Calculated properties

Within GGA-PBEsol, KNa2VO4 (I-42m) is found to have a m_e* of 2.20 mₑ.
Cs2SeF4Cl2 (101) (I4/m) (slab thickness = 11.6 Å) was studied in HSE06 hybrid DFT, where its EA equals 2.68 eV.